DFT results

PBEsol predicts that Σ3 (111)[1-10] symmetric tilt grain-boundary diffusion of the substitutional Cu–vacancy pair, vacancy on Rh sites, in CsCl-type RhAl (remark: not checked against measurements; a path might leave an antisite behind) has a migration barrier Em, [1-10] direction of 2.12 eV, a migration barrier Em, [11-2] direction of 2.12 eV, a minimum migration barrier over directions, relative to the bulk value of -1.36 eV and a migration barrier in the easiest direction minus the bulk's, plus the segregation energy of -2.37 eV.
LAK ΔSCF on r2SCAN geometries gives an O atom (neighbours Ga at 2.03 Å (which has 5 O), Ga at 2.04 Å (5 O), In at 2.18 Å (5 O), In at 2.37 Å (6 O); 2.42 Å from the defect) at interstitial H (charge -1; as H on metal; nearest metals Ga at 1.7 Å, In at 2.2 Å, In at 2.8 Å, Ga at 2.9 Å and Ga at 3.1 Å) in amorphous In-Ga oxide (In:Ga = 2:1) (remark: not checked against measurements; a learned potential made the glass; the structure isn't a minimum in HSE06; usually not the lowest form at this charge; without the cell's charged background, about 0.2 eV higher per unit of positive charge) a ΔEB(O 1s) with respect to the pristine-film O average of -0.12 eV.